1. WMnB (space group P-62m): r2SCAN meta-GGA enthalpy of formation -0.33 eV atom⁻¹
2. At2Hg3Te2 (space group I213, No. 199): r²SCAN+rVV10 enthalpy of formation -0.21 eV atom⁻¹
3. FeGe2O8Sb (space group Pm, No. 6): r²SCAN+U enthalpy of formation -1.75 eV atom⁻¹
4. Br2Mg2NaP (space group P-3m1, No. 164): r²SCAN+rVV10 enthalpy of formation -1.31 eV atom⁻¹
5. B2CaIr2 (space group Fddd, No. 70): r2SCAN meta-GGA enthalpy of formation -0.78 eV atom⁻¹
6. B2GdMo (space group Pnma, No. 62): r2SCAN meta-GGA enthalpy of formation -0.41 eV atom⁻¹
7. Cs2Sn4Sr (space group P63mc, No. 186): DFT (PBE) enthalpy of formation -0.36 eV atom⁻¹
8. Cu2FeI4 (space group I-42m, No. 121): r²SCAN+U enthalpy of formation -0.29 eV atom⁻¹